tetragonal ordered PbS0.25Se0.75 (P4/mmm) / PBEsol / a-axis lattice constant: 4.279 Å / lattice parameter c: 12.14 Å / ρ_calc: 8.202 g/cm^3 / avg. NN distance rNN: 3.004 Å / shortest Pb–neighbor distance in the first coordination shell: 2.973 Å / distance from Pb to its farthest first-shell neighbor: 3.096 Å
rhombohedral Y2ScGaN4 (yttrium scandium gallium nitride) (R-3m) / r²SCAN / average high-frequency dielectric constant: 8.686